Formula  Symmetry  Case  Functional  Remark  Result
monoclinic RbK5Cl6  #12  (0 1 0) facet, 20.0 Å thick film  DFT-PBEsol  -  ionization potential 5.84 eV
orthorhombic Ta2NbWMo2  #35  Nb-site Sn (Sn_Nb), 1 in every 4 substituted  DFT-r2SCAN  -  a-axis lattice constant 3.224 Å; b lattice parameter 4.629 Å; unit cell dimension c 13.55 Å; mean dopant–neighbour distance over the 8 closest atoms 2.831 Å; ΔV/V (per-atom volumes) 0.821 %
ScTiBiAlO6  R3  -  DFT-PBE  -  DOS within ~0.4 eV of E_F 0.281 states/eV per atom; spin polarisation near the Fermi level 21.25 %; largest atomic spin magnetic moment 0.205 μ_B
gold (Au)  -  (1 1 1) facet, 7.1 Å thick film  PBEsol+D3  -  DOS within ~0.2 eV of E_F 0.279 states/eV per atom
ScBiSb2Te6  -  Cd substituting for Sb (site 1 of 2) in a sheet, 1 in 4  WC  doubtful  work function 5.07 eV
HfTiN2  Pmmn  (001) surface, 15.8 Å film  MACE-MPA-0 (machine-learned potential)  -  specific surface energy 2.27 J m⁻²
orthorhombic YTaSi2  #26  Ta-site Hf (Hf_Ta), x_Hf = 12.5%  revTPSS  -  DOS within ~0.4 eV of E_F 0.342 states/eV per atom
C15 ZrW2  -  neutral W vacancy (V_W), tungsten-rich, 24 atoms/cell  DFT-PBEsol  doubtful: it includes the strain energy of another functional's geometry  defect formation enthalpy ΔH_f 4.45 eV
rhombohedral CdZnO2  #160  (11-20) facet, 5.1 Å thick film  DFT-PBE  -  ionization potential 5.67 eV
Sn2SSe3  Pm  sheet, 2 layers  PBE+D3(BJ)  -  cleaving energy 0.36 J m⁻²
CsCl-type MgLi  -  -  DFT-PBEsol  -  DOS within ~0.2 eV of E_F 0.412 states/eV per atom; mean Fermi speed 9.208 10⁵ m/s
trigonal WMoS3Se  #156  W-site Nb (Nb_W), 1 in every 4 substituted  rev-vdW-DF2  -  a-axis lattice constant 3.228 Å; unit cell dimension c 12.37 Å; mean dopant–neighbour distance over the 6 closest atoms 2.454 Å; ΔV/V (per-atom volumes) 0.243 %